{"compound": "B2 ZnMn", "system": "same cell size and shape as MnAl", "method": "hybrid DFT (HSE06)", "density of states N(E) averaged over approximately E_F ± 0.2 eV [states/eV per atom]": 0.282, "spin polarization near E_F [%]": -26.03, "max. atomic spin moment m_s [μ_B]": 4.234, "experimental value": "unstrained Mn0.50Zn0.50 (alloy, β1, CsCl type, Pm-3m): ordered moment 3.4 μB (for Mn, canted, total Mn moment, neutron diffraction)"}
{"compound": "HfAg", "space_group": "P21/m", "method": "r²SCAN+SOC", "density of states N(E) averaged over approximately E_F ± 0.2 eV [states/eV per atom]": 0.986, "Fermi-surface average of v_F [10⁵ m/s]": 2.530}
{"compound": "InLaSb2Te6", "space_group": "Imm2, No. 44", "method": "SG4", "remark": "doubtful", "density of states N(E) averaged over approximately E_F ± 0.2 eV [states/eV per atom]": 0.371}
{"compound": "GaIn4N2Sb3", "space_group": "R3m, No. 160", "method": "r²SCAN+D3(BJ)-ATM", "remark": "doubtful", "density of states N(E) averaged over approximately E_F ± 0.2 eV [states/eV per atom]": 0.172}
{"compound": "AlGa4NSb4", "space_group": "R3m, No. 160", "method": "OFR2", "density of states N(E) averaged over approximately E_F ± 0.2 eV [states/eV per atom]": 0.133}
{"compound": "strontium zinc indium germanide SrZnInGe2", "space_group": "Imm2, No. 44", "method": "optB86b-vdW", "density of states N(E) averaged over approximately E_F ± 0.2 eV [states/eV per atom]": 0.303}
{"compound": "Cu2NiPt intermetallic", "space_group": "P4/mmm, No. 123", "method": "r²SCAN-L", "remark": "doubtful: the average over energy may be far from the value at the Fermi level itself, and can even change the other way", "density of states N(E) averaged over approximately E_F ± 0.2 eV [states/eV per atom]": 1.160}
{"compound": "Mo4IrPt3 intermetallic", "space_group": "Amm2, No. 38", "method": "vdW-DF-cx", "density of states N(E) averaged over approximately E_F ± 0.2 eV [states/eV per atom]": 0.617}
{"compound": "SiTe2", "space_group": "Ibam, No. 72", "system": "pressure: 6 GPa", "method": "r²SCAN+D3(BJ)", "density of states N(E) averaged over approximately E_F ± 0.2 eV [states/eV per atom]": 0.183}
{"compound": "Pd3InSnBi intermetallic", "space_group": "R3, No. 146", "system": "same cell size and shape as Au3InSnBi", "method": "OFR2", "density of states N(E) averaged over approximately E_F ± 0.2 eV [states/eV per atom]": 0.415}
{"compound": "indium nitride In2N", "space_group": "R-3m, No. 166", "method": "LDA (VWN)", "density of states N(E) averaged over approximately E_F ± 0.2 eV [states/eV per atom]": 0.260}
{"compound": "Ta3NbW2Mo2 intermetallic", "space_group": "Pmm2, No. 25", "method": "hybrid DFT (HSE06)", "density of states N(E) averaged over approximately E_F ± 0.2 eV [states/eV per atom]": 0.614}
{"compound": "Cu4CdS4Se", "space_group": "R3m, No. 160", "method": "vdW-DF3-opt2", "density of states N(E) averaged over approximately E_F ± 0.2 eV [states/eV per atom]": 0.791}
{"compound": "titanium rhodium germanide TiRh2Ge2", "space_group": "I4/mmm, No. 139", "system": "+2% equibiaxial strain in (001)", "method": "DFT (LDA)", "density of states N(E) averaged over approximately E_F ± 0.2 eV [states/eV per atom]": 0.682}
{"compound": "BaCuSn3 intermetallic", "space_group": "I4mm, No. 107", "system": "-1% equibiaxial strain in (100)", "method": "optB88-vdW", "density of states N(E) averaged over approximately E_F ± 0.2 eV [states/eV per atom]": 0.308, "energy relative to the unstrained structure [meV per atom]": 0.831, "⟨σ_∥⟩ (tension positive) [GPa]": -0.511}
{"compound": "Fe2Mn2Al intermetallic", "space_group": "R-3m, No. 166", "method": "r²SCAN+rVV10", "density of states N(E) averaged over approximately E_F ± 0.2 eV [states/eV per atom]": 0.538, "spin polarization near E_F [%]": -26.68, "max. atomic spin moment m_s [μ_B]": 3.435}
{"compound": "MgAgCu2", "space_group": "P4/mmm", "method": "PBEsol+SOC", "density of states N(E) averaged over approximately E_F ± 0.2 eV [states/eV per atom]": 0.308, "Fermi-surface average of v_F [10⁵ m/s]": 10.51}
{"compound": "titanium niobium nitride TiNbN", "space_group": "P4/nmm, No. 129", "method": "r²SCAN+rVV10", "density of states N(E) averaged over approximately E_F ± 0.2 eV [states/eV per atom]": 0.408}
{"compound": "AlInPd2Pt2Ti2", "space_group": "P-4m2, No. 115", "method": "DFT-PBEsol", "density of states N(E) averaged over approximately E_F ± 0.2 eV [states/eV per atom]": 0.778, "Hill shear modulus [GPa]": 29.21, "Hill-averaged Young's modulus [GPa]": 83.13, "elastic modulus C11 [GPa]": 252.5, "elastic modulus C12 [GPa]": 109.6, "elastic modulus C13 [GPa]": 171.2}
{"compound": "zirconium niobium vanadium germanide ZrNbV2Ge2", "space_group": "P4mm, No. 99", "method": "LDA (VWN)", "density of states N(E) averaged over approximately E_F ± 0.2 eV [states/eV per atom]": 0.469}
{"compound": "YHf2 intermetallic", "space_group": "R-3m, No. 166", "method": "hybrid DFT (HSE06)", "density of states N(E) averaged over approximately E_F ± 0.2 eV [states/eV per atom]": 0.694, "Fermi-surface average of v_F [10⁵ m/s]": 3.689}
{"compound": "TiPSe", "space_group": "Immm, No. 71", "system": "same cell size and shape as ZrPSe", "method": "DFT-PBEsol", "density of states N(E) averaged over approximately E_F ± 0.2 eV [states/eV per atom]": 0.214}
{"compound": "Ni2Ga2Al intermetallic", "space_group": "P-3m1, No. 164", "system": "+0.5% equibiaxial strain in (0001)", "method": "DFT-PBEsol", "density of states N(E) averaged over approximately E_F ± 0.2 eV [states/eV per atom]": 0.271, "energy relative to the unstrained structure [meV per atom]": 0.677, "⟨σ_∥⟩ (tension positive) [GPa]": 1.532}
{"compound": "Ta2Pb intermetallic", "space_group": "Cmcm, No. 63", "method": "LDA (VWN)", "density of states N(E) averaged over approximately E_F ± 0.2 eV [states/eV per atom]": 0.547}
{"compound": "Al2In3NSb4", "space_group": "R3m, No. 160", "method": "DFT-PBEsol", "density of states N(E) averaged over approximately E_F ± 0.2 eV [states/eV per atom]": 0.163}
{"compound": "titanium copper aluminum nitride Ti4CuAlN2", "space_group": "P-6m2, No. 187", "method": "rev-vdW-DF2", "density of states N(E) averaged over approximately E_F ± 0.2 eV [states/eV per atom]": 0.610}
{"compound": "copper indium antimonide CuInSb", "space_group": "P3m1, No. 156", "system": "same cell size and shape as AuInSb", "method": "WC", "density of states N(E) averaged over approximately E_F ± 0.2 eV [states/eV per atom]": 0.470, "Fermi-surface average of v_F [10⁵ m/s]": 9.241}
{"compound": "Lu2SbTe", "space_group": "R3m, No. 160", "system": "same cell size and shape as Y2SbTe", "method": "DFT (r2SCAN)", "density of states N(E) averaged over approximately E_F ± 0.2 eV [states/eV per atom]": 0.577, "Fermi-surface average of v_F [10⁵ m/s]": 3.623, "free-carrier plasma energy averaged over all directions [eV]": 2.793, "Drude plasma frequency for light polarized in the basal plane [eV]": 3.303, "c-axis Drude plasma frequency [eV]": 1.259, "direction-averaged ρλ [10⁻¹⁶ Ω m²]": 25.43}
{"compound": "Sc3Se2S2", "space_group": "C2/m, No. 12", "method": "DFT-PBEsol", "density of states N(E) averaged over approximately E_F ± 0.2 eV [states/eV per atom]": 0.278, "Hill shear modulus [GPa]": 46.71, "Hill-averaged Young's modulus [GPa]": 113.8, "ν_VRH": 0.218, "longitudinal acoustic velocity (polycrystalline average) [km/s]": 5.583, "polycrystalline transverse sound velocity [km/s]": 3.351}
{"compound": "SnTe2", "space_group": "P-3m1", "method": "rVV10", "density of states N(E) averaged over approximately E_F ± 0.2 eV [states/eV per atom]": 0.636, "Fermi-surface average of v_F [10⁵ m/s]": 8.605}
{"compound": "ZnIn2 intermetallic", "space_group": "Cmmm, No. 65", "system": "same cell size and shape as MgIn2", "method": "hybrid DFT (HSE06)", "density of states N(E) averaged over approximately E_F ± 0.2 eV [states/eV per atom]": 0.390}
{"compound": "niobium rhodium silicide Nb2RhSi2", "space_group": "P4/mbm, No. 127", "method": "DFT (r2SCAN)", "density of states N(E) averaged over approximately E_F ± 0.2 eV [states/eV per atom]": 0.589}